* Mo(110) (clean) vs. a-Ta2O5 (4.7 OH nm⁻²), initial uptake of MoO2Cl2 after the inhibitor pyridine (100 Pa; a full layer wherever it stays), gas-phase precursor at a pressure of 10 Pa: transition-state theory on rev-vdW-DF2//r2SCAN+rVV10 (no better than guessing on published processes) (remark: this method missed its lab check on sticking probabilities; first steps on ideal surfaces, not a film's selectivity; one patch of a glass that a learned potential made; the slab has a lower form; this approach missed its lab check on selectivity; uptake on Mo(110) is rough; uptake on Ta2O5 may be too high) log10[uptake rate on Mo(110) / uptake rate on Ta2O5] at 250 °C -2.4, log10[uptake rate on Mo(110) / uptake rate on Ta2O5] at 400 °C -2.9, log10[uptake rate on Mo(110) / uptake rate on Ta2O5] at 550 °C -2.9